| Compound | Space group | Functional | Formation energy [eV per atom] |
|---|---|---|---|
| Rb2LiAs | Cmcm | r2SCAN+rVV10 | -0.57 |
| Sn$_{4}$Pt$_{3}$RhBa$_{2}$ | P$\bar{4}$m2, No. 115 | r²SCAN | -0.81 |